Calculated properties

r²SCAN+rVV10 run on Sr5P2O2 in Pbam finished: average volume per atom = 24.3 Å3/atom
r²SCAN+rVV10 run on YSnVS5 in P21/m finished: average volume per atom = 20.8 Å3/atom